Simulation summary

- SrPdAu4 (P-6m2): HISS (remark: doubtful) density of states within about 0.4 eV of the Fermi energy 0.195 states/eV per atom
- Sc2Fe3Ir (No. 166): DFT-HSE06 density of states within about 0.4 eV of the Fermi energy 0.254 states/eV per atom, spin polarization near EF -4.45 %, largest atomic spin magnetic moment 2.967 μB
- LaCoNiP2, (100)-oriented film, thickness ≈ 8 Å, Gd substituted for the outermost La: DFT-PBEsol vacuum work function 4.19 eV
- Zr3Ti3CoSe2 (No. 157), neutral Se vacancy (VSe), 27-atom simulation cell: DFT-PBEsol density of states within about 0.4 eV of the Fermi energy 0.985 states/eV per atom
- Na6Np2O7N (No. 65), short dopant–dopant distance: DFT-HSE06 calculated ε(lowest unoccupied) − ε(highest occupied) 0.653 eV, total spin magnetic moment of the cell 6 μB, largest atomic spin magnetic moment 1.723 μB
- SrAu8Ag3 (No. 8): DFT-HSE06 formation energy -0.20 eV atom⁻¹
- K2Rb2CdP2 (No. 160): DFT-r2SCAN mass density 2.613 g/cm3, mean nearest-neighbor separation 2.964 angstrom, a-axis lattice constant 5.828 angstrom, lattice parameter c 27.46 angstrom, average distance d_avg from Rb to the 9 nearest atoms 3.699 angstrom, average distance d_avg from K to the 9 nearest atoms 3.703 angstrom
- K2HOBr(010) slab (No. 11), slab thickness = 4.2 Å: DFT-HSE06 EA 1.40 eV
- Bi2Sb2S3Se3 (Pmc21), sheet, 1 layer: HSE06+D3(BJ) (remark: doubtful) ionization energy 5.96 eV
- MgY2HfO6 (R3), neutral O vacancy (site 1 of 2), 40-atom cell, from the pure elements: DFT-PBEsol defect formation energy 6.76 eV
- C2N2H5Cl (No. 36), ultrathin sheet, number of layers: 3: HISS calculated min. direct gap 5.628 eV
- Ti6PtSn (No. 200), Zn substituting for Pt (ZnPt), 1 in every 4 substituted: DFT-PBEsol ΔE_sub 1.94 eV
- La5Rh2Bi (No. 69): r2SCAN+rVV10 calculated ε(lowest unoccupied) − ε(highest occupied) 0.000 eV
- Sc4Ni2GaGe4(110) slab (No. 12), slab thickness = 3.8 Å: DFT-PBEsol vacuum work function 3.69 eV
- NaSr2Ta3O9 (No. 164), neutral Na antisite on the Ta site (NaTa) (site 1 of 2), 45-atom simulation cell: MS0 (remark: doubtful: the average over energy may be far from the value at the Fermi level itself, and can even change the other way) density of states within about 0.4 eV of the Fermi energy 0.124 states/eV per atom
- Hf13Re2Te10 (P1), close pair: TM density of states within about 0.4 eV of the Fermi energy 0.467 states/eV per atom
- La2IrGe3 (P6/mmm), Hf substituting for La (next to 12 Ge), 1 in 8: PET-MAD-S 1.6 (machine-learned potential) ΔE_sub 2.38 eV
- TiFe3Al2 (No. 123): DFT-r2SCAN (remark: doubtful: it includes the strain energy of another functional's geometry) formation energy -0.21 eV atom⁻¹
- Al2Se3 (dialuminum triselenide) (No. 156), neutral Se vacancy (VSe) (site 2 of 3), in the selenium-rich limit, using a cell of 45 atoms: rVV10 defect formation energy 3.34 eV
- LiCd2GaS4 (No. 121), neutral Li vacancy (VLi), 32-atom simulation cell: GAM total spin magnetic moment of the cell 0.999 μB, largest atomic spin magnetic moment 0.146 μB
- BSi2P (I-42d), (110) surface, 15.8 Å film: DFT-r2SCAN calculated band gap 0.00 eV
- La3Ni2Si3(110) slab (No. 63), slab thickness = 7.6 Å: DFT (LDA) density of states within about 0.2 eV of the Fermi energy 0.865 states/eV per atom
- Pd5Ni(10-10) slab (No. 155), slab thickness = 8.1 Å: DFT-r2SCAN density of states within about 0.2 eV of the Fermi energy 1.019 states/eV per atom, spin polarization near EF -59.99 %, largest atomic spin magnetic moment 1.306 μB
- ZrSiC2 (No. 156), neutral C vacancy (VC) (4-fold site), 36-atom host supercell, chemical potentials taken from the elemental phases: r2SCAN+D3(BJ) defect formation energy 0.99 eV